DFT results

At the r2SCAN + Landauer transport level, the bcc Mo(110) / 3 atomic planes of N-terminated rock-salt TiN(111) / hcp Ru(0001) junction (listed from the bottom up, matched at 14:12:15 surface cells, strained by up to 3.8%, each crystal's close-packed rows turned from the last one's by 0° then 19°) (remark: this method missed its lab check on sharp joins of pure metals; an idealized interface) shows a specific resistance of 3.22 fΩ m², a mean electron reflection probability (incident from the lower Mo) of 78.9 %, a mean electron reflection probability (incident from the upper Ru) of 84.9 % and a Landauer conductance per area of 0.2539 ×10¹⁵ S/m².

According to PBEsol + Landauer transport, the Ir-on-Al point defect in the 52.2° asymmetric (3 -4 0)//(2 -11 10) Σ75 grain boundary of IrAl (CsCl structure) (lowest arrangement found, 5.95 antisite atoms per nm²) (remark: the same calculation in r2SCAN missed its lab check on pure metals' clean boundaries; may not be converged) has a specific resistance of 8.14 fΩ m², a mean electron reflection probability of 72.6 % and a Landauer conductance per area of 0.08921 ×10¹⁵ S/m².

According to PBEsol + Landauer transport, the asymmetric 52.2° grain boundary (5 -11 3)/(-5 -9 7) (Σ31) in CsCl-type NiAl (remark: the same calculation in r2SCAN missed its lab check on pure metals' clean boundaries; may depend on the cell's size; a form of nearly equal energy has another resistance; may not be converged) has a specific resistance of 0.653 fΩ m², a mean electron reflection probability (incident from the (5 -11 3) grain) of 39.5 %, a mean electron reflection probability (incident from the (-5 -9 7) grain) of 41.9 % and a Landauer conductance per area of 0.6228 ×10¹⁵ S/m².

At the r2SCAN + Landauer transport level, the Σ21 (4-21)[11-2] symmetric tilt grain boundary in fcc Al (remark: this method missed its lab check) shows a specific resistance of 0.315 fΩ m², a mean electron reflection probability of 30.9 % and a Landauer conductance per area of 0.9805 ×10¹⁵ S/m².

At the PBEsol + Landauer transport level, the Σ25 (534)[11-2] symmetric tilt grain boundary in CsCl-type RuAl (remark: the same calculation in r2SCAN missed its lab check on pure metals' clean boundaries; its magnetic state is unsure) shows a specific resistance of 1.08 fΩ m², a mean electron reflection probability of 60.0 % and a Landauer conductance per area of 0.5532 ×10¹⁵ S/m².

According to PBEsol + spin-orbit coupling + Landauer transport, the fcc Ir(111)–fcc Ir(111) contact with a bcc W(110) interlayer 4 monolayers thick (listed from the bottom up, matched at 15:14:15 surface cells, strained by up to 1.8%, each crystal's close-packed rows turned from the last one's by 11° then 11°, the two leads aligned) (remark: the same calculation in r2SCAN missed its lab check on sharp joins of pure metals; an idealized interface) has a specific resistance of 2.28 fΩ m², a mean electron reflection probability of 80.3 % and a Landauer conductance per area of 0.3528 ×10¹⁵ S/m².

At the PBEsol + Landauer transport level, the fcc Cu(111) / L12 Al3Zr(111) junction (listed from the bottom up, matched at 16:3 surface cells, strained by up to 0.5%, each crystal's close-packed rows turned from the last one's by 30°) (remark: the same calculation in r2SCAN missed its lab check on sharp joins of pure metals; an idealized interface) shows a specific resistance of 1.34 fΩ m², a mean electron reflection probability (incident from the lower Cu) of 62.8 %, a mean electron reflection probability (incident from the upper Al3Zr) of 47.9 % and a Landauer conductance per area of 0.4128 ×10¹⁵ S/m².

According to PBEsol + Landauer transport, an hcp Ru bicrystal boundary of symmetric tilt type, GB plane (30-37), tilt axis [1-210] (remark: the same calculation in r2SCAN missed its lab check) has a specific resistance of 0.586 fΩ m², a mean electron reflection probability of 50.5 % and a Landauer conductance per area of 0.8618 ×10¹⁵ S/m².

At the LAK + Landauer transport level, the asymmetric 33.6° grain boundary (-2 -13 5)/(-3 -3 2) (Σ33) in L12 Al3Sc (remark: the same calculation in r2SCAN missed its lab check on pure metals' clean boundaries; a lower structure may exist; a form of nearly equal energy has another resistance) shows a specific resistance of 1.95 fΩ m², a mean electron reflection probability (incident from the (-2 -13 5) grain) of 53.3 %, a mean electron reflection probability (incident from the (-3 -3 2) grain) of 51.3 % and a Landauer conductance per area of 0.2688 ×10¹⁵ S/m².

According to PBEsol + spin-orbit coupling + Landauer transport, the bcc tungsten (110) junction with an approximately 10 Å thick melt-quenched W2B film at the interface (the lowest in energy of 3 small samples, listed from the bottom up, close-packed rows parallel) (remark: the same calculation in r2SCAN missed its lab check on sharp joins of pure metals; a learned potential made the glass; the film has reacted with the leads) has a specific resistance of 3.17 fΩ m², a mean electron reflection probability of 70.2 % and a Landauer conductance per area of 0.2214 ×10¹⁵ S/m².

According to PBEsol + Landauer transport, the hcp Ru(0001) / Pd3Si-terminated Fe2P-type Pd2Si(0001) junction (listed from the bottom up, matched at 16:3 surface cells, strained by up to 1.8%, each crystal's close-packed rows turned from the last one's by 21°) (remark: the same calculation in r2SCAN missed its lab check on sharp joins of pure metals; an idealized interface; may not be converged) has a specific resistance of 2.49 fΩ m², a mean electron reflection probability (incident from the lower Ru) of 84.2 %, a mean electron reflection probability (incident from the upper Pd2Si) of 45.5 % and a Landauer conductance per area of 0.2607 ×10¹⁵ S/m².

At the LAK + Landauer transport level, a twin boundary on the (221) plane of MnP-type NiSi (remark: the same calculation in r2SCAN missed its lab check on pure metals' clean boundaries; a lower structure may exist) shows a specific resistance of 1.74 fΩ m², a mean electron reflection probability of 51.3 % and a Landauer conductance per area of 0.2950 ×10¹⁵ S/m².

According to LAK + Landauer transport, the intrinsic stacking fault on (1 1 1) with displacement vector 1/6[1 1 -2] in fcc Au (remark: the same calculation in r2SCAN missed its lab check) has a specific resistance of 0.0563 fΩ m², a mean electron reflection probability of 4.57 % and a Landauer conductance per area of 0.8106 ×10¹⁵ S/m².

At the r2SCAN + Landauer transport level, the Σ73 (981)[-111] symmetric tilt grain boundary in bcc W (remark: this method missed its lab check) shows a specific resistance of 0.853 fΩ m², a mean electron reflection probability of 40.8 % and a Landauer conductance per area of 0.4783 ×10¹⁵ S/m².

According to PBEsol + Landauer transport, the fcc Ir(111)/O/fcc Ir(111) junction with 6.9 O atoms per nm² (listed from the bottom up, close-packed rows parallel, the two leads aligned) (remark: the same calculation in r2SCAN missed its lab check on sharp joins of pure metals; an idealized interface) has a specific resistance of 0.336 fΩ m², a mean electron reflection probability of 38.9 % and a Landauer conductance per area of 1.158 ×10¹⁵ S/m².

According to r2SCAN + Landauer transport, the Σ65 (740)[001] symmetric tilt grain boundary in fcc Cu (remark: this method missed its lab check) has a specific resistance of 0.134 fΩ m², a mean electron reflection probability of 13.4 % and a Landauer conductance per area of 1.005 ×10¹⁵ S/m².

According to r2SCAN + Landauer transport, the bcc molybdenum (110) junction with an approximately 7 Å thick melt-quenched MoO3 film at the interface (mean of 3 small samples, listed from the bottom up, close-packed rows parallel) (remark: this method missed its lab check on sharp joins of pure metals; a learned potential made the glass; the film has reacted with the leads) has a specific resistance of 13.9 fΩ m².

According to r2SCAN + Landauer transport, bcc-Mo(110)/B/bcc-Mo(110) with an interfacial B areal density of 7.1 nm⁻² (listed from the bottom up, close-packed rows parallel) (remark: this method missed its lab check on sharp joins of pure metals; an idealized interface) has a specific resistance of 0.357 fΩ m², a mean electron reflection probability of 29.2 % and a Landauer conductance per area of 0.8194 ×10¹⁵ S/m².

According to r2SCAN + Landauer transport, the C11b MoSi2(110) / 1 atomic plane of rock-salt TiN(001) / C11b MoSi2(110) junction (listed from the bottom up, matched at 6:12:6 surface cells, strained by up to 2.5%, each crystal's close-packed rows turned from the last one's by 3° then 3°) (remark: this method missed its lab check on sharp joins of pure metals; an idealized interface; a layer is distorted or partly rebuilt; sensitive to the cell, as the crystal has few channels) has a specific resistance of 15.1 fΩ m², a mean electron reflection probability of 62.6 % and a Landauer conductance per area of 0.04136 ×10¹⁵ S/m².

At the LAK + Landauer transport level, the Al-terminated θ-CuAl2(110) / 4 atomic planes of bcc Mo(110) / Al-terminated θ-CuAl2(110) junction (listed from the bottom up, matched at 5:15:5 surface cells, strained by up to 3.6%, each crystal's close-packed rows turned from the last one's by 2° then 2°) (remark: the same calculation in r2SCAN missed its lab check on sharp joins of pure metals; an idealized interface; may not be converged) shows a specific resistance of 1.93 fΩ m², a mean electron reflection probability of 62.5 % and a Landauer conductance per area of 0.3234 ×10¹⁵ S/m².

At the r2SCAN + Landauer transport level, the MnP-type NiSi(010) / about 5 Å of melt-quenched TiN / MnP-type NiSi(010) junction (the lowest in energy of 3 small samples, listed from the bottom up, close-packed rows parallel) (remark: this method missed its lab check on sharp joins of pure metals; a learned potential made the glass; the film has reacted with the leads) shows a specific resistance of 4.32 fΩ m², a mean electron reflection probability of 71.0 % and a Landauer conductance per area of 0.1644 ×10¹⁵ S/m².

At the r2SCAN + Landauer transport level, an hcp Os bicrystal boundary of symmetric tilt type, GB plane (11-22), tilt axis [1-100] (remark: this method missed its lab check) shows a specific resistance of 0.542 fΩ m², a mean electron reflection probability of 42.8 % and a Landauer conductance per area of 0.7903 ×10¹⁵ S/m².

According to LAK + Landauer transport, the bcc molybdenum (110) junction with an approximately 10 Å thick melt-quenched W2B film at the interface (the lowest in energy of 3 small samples, listed from the bottom up, close-packed rows parallel) (remark: the same calculation in r2SCAN missed its lab check on sharp joins of pure metals; a learned potential made the glass) has a specific resistance of 2.48 fΩ m², a mean electron reflection probability of 73.5 % and a Landauer conductance per area of 0.2960 ×10¹⁵ S/m².

According to r2SCAN + Landauer transport, a twin boundary on the (32-51) plane of WC-type MoP (remark: this method missed its lab check on pure metals' clean boundaries) has a specific resistance of 2.86 fΩ m², a mean electron reflection probability of 63.6 % and a Landauer conductance per area of 0.2220 ×10¹⁵ S/m².

According to LAK + Landauer transport, the Σ3 (112)[1-10] symmetric tilt grain boundary in CsCl-type RhAl (remark: the same calculation in r2SCAN missed its lab check on pure metals' clean boundaries) has a specific resistance of 1.91 fΩ m², a mean electron reflection probability of 44.1 % and a Landauer conductance per area of 0.2306 ×10¹⁵ S/m².

According to r2SCAN + Landauer transport, the fcc Ir(111) / CsCl-type RuSi(110) junction (listed from the bottom up, matched at 13:7 surface cells, strained by up to 1%, close-packed rows parallel) (remark: this method missed its lab check on sharp joins of pure metals; an idealized interface) has a specific resistance of 3.31 fΩ m², a mean electron reflection probability (incident from the lower Ir) of 89.0 %, a mean electron reflection probability (incident from the upper RuSi) of 47.8 % and a Landauer conductance per area of 0.2067 ×10¹⁵ S/m².

According to PBEsol + Landauer transport, the Σ13 (431)[-111] symmetric tilt grain boundary in rock-salt TiN (remark: the same calculation in r2SCAN missed its lab check on pure metals' clean boundaries) has a specific resistance of 0.939 fΩ m², a mean electron reflection probability of 54.4 % and a Landauer conductance per area of 0.5793 ×10¹⁵ S/m².

According to LAK + Landauer transport, the Σ13 (510)[001] symmetric tilt grain boundary in bcc Ta (remark: the same calculation in r2SCAN missed its lab check) has a specific resistance of 0.573 fΩ m², a mean electron reflection probability of 49.2 % and a Landauer conductance per area of 0.8584 ×10¹⁵ S/m².

At the LAK + Landauer transport level, the junction with 2 atomic layers of NaCl-type TiN(001) sandwiched between bcc Mo(110) electrodes (listed from the bottom up, matched at 7:5:7 surface cells, strained by up to 2.6%, each crystal's close-packed rows turned from the last one's by 9° then 9°) (remark: the same calculation in r2SCAN missed its lab check on sharp joins of pure metals; an idealized interface) shows a specific resistance of 1.60 fΩ m², a mean electron reflection probability of 65.3 % and a Landauer conductance per area of 0.4072 ×10¹⁵ S/m².

At the r2SCAN + Landauer transport level, the D023 Al3Zr(114) / 7.7 F atoms per nm² / D023 Al3Zr(114) junction (listed from the bottom up, close-packed rows parallel, the two leads aligned) (remark: this method missed its lab check on sharp joins of pure metals; an idealized interface) shows a specific resistance of 2.89 fΩ m², a mean electron reflection probability of 52.4 % and a Landauer conductance per area of 0.1813 ×10¹⁵ S/m².

According to PBEsol + Landauer transport, the hcp Ru(0001) / 1 atomic plane of bcc Ta(110) / hcp Ru(0001) junction (listed from the bottom up, matched at 11:9:11 surface cells, strained by up to 0.1%, each crystal's close-packed rows turned from the last one's by 5° then 5°) (remark: the same calculation in r2SCAN missed its lab check on sharp joins of pure metals; an idealized interface) has a specific resistance of 0.724 fΩ m², a mean electron reflection probability of 54.9 % and a Landauer conductance per area of 0.7585 ×10¹⁵ S/m².

According to r2SCAN + Landauer transport, the asymmetric 48.6° grain boundary (2 -5 0)/(-14 -1 8) (Σ87) in fcc Rh (remark: this method missed its lab check) has a specific resistance of 0.437 fΩ m², a mean electron reflection probability of 50.7 % and a Landauer conductance per area of 1.160 ×10¹⁵ S/m².